First-principles data

compound; system; theory; remark; W 4f7/2 BE (vs. EF, one-point calibration to experiment) [eV]; ΔEB(W 4f7/2) relative to the substrate line [eV]
clean (110) surface of tungsten; "surface W atom (bonded to 10 W, and to I of the adsorbate; level with the adsorbate-free surface's top heavy atom; one of 10 alike) beside reacted SiI4 (split into Si (on W) and 4 × I (on W)), coverage 0.88 per nm²"; PBEsol ΔSCF on r²SCAN+rVV10 geometries; "its lab check passed, but had no case like this; other products may be lower"; 31.19; -0.20